According to r²SCAN, a complex of Hf-site Mg and an O vacancy in baddeleyite-type HfO$_2$ (charge 0, on the O site with 3 Hf at 2.04 to 2.14 Å, atom: Hf with 6 O at 2.02 to 2.15 Å, 2.3 Å from the defect) has a ground-state Bader charge of Hf of 2.60 e and a Δq$_{Bader}$(Hf) relative to the pristine bulk of -0.05 e.